{"formula": "BaLaCuGaO5", "sg": "Fmm2, #42", "xc": "DFT (r2SCAN)", "formation enthalpy [eV atom⁻¹]": -2.4}
{"formula": "HfOS", "sg": "P4/nmm, #129", "xc": "DFT (r2SCAN)", "formation enthalpy [eV atom⁻¹]": -2.8}
{"formula": "NiV2S4", "sg": "Fd-3m", "xc": "DFT-PBEsol", "formation enthalpy [eV atom⁻¹]": -0.9}
{"formula": "Mg2Ni3Ga", "sg": "P-3m1, #164", "xc": "DFT (r2SCAN)", "formation enthalpy [eV atom⁻¹]": -0.2}
{"formula": "KHg5Br11", "sg": "C2/m, #12", "xc": "r2SCAN+D3", "formation enthalpy [eV atom⁻¹]": -0.7}
{"formula": "Ge3Sb4O12", "sg": "R3", "xc": "DFT-PBE", "formation enthalpy [eV atom⁻¹]": -1.4}
{"formula": "Ni2Ga2S5", "sg": "P-3m1, #164", "xc": "r2SCAN+rVV10", "formation enthalpy [eV atom⁻¹]": -0.7}
{"formula": "Na2SrHgP2", "sg": "Pmc2_1, #26", "xc": "r2SCAN+rVV10", "formation enthalpy [eV atom⁻¹]": -0.7}
{"formula": "Cr2Se2Cl", "sg": "Pnma, #62", "xc": "DFT (r2SCAN)", "formation enthalpy [eV atom⁻¹]": -1.0}
{"formula": "elpasolite Rb2NaYF6", "sg": "Fm-3m", "xc": "r2SCAN+rVV10", "formation enthalpy [eV atom⁻¹]": -3.6}
{"formula": "Zn4MnSe5", "sg": "Cm", "xc": "DFT (r2SCAN)", "formation enthalpy [eV atom⁻¹]": -0.9}
{"formula": "In2ZrBr6", "sg": "Fm-3m, #225", "xc": "optB86b-vdW", "formation enthalpy [eV atom⁻¹]": -1.1}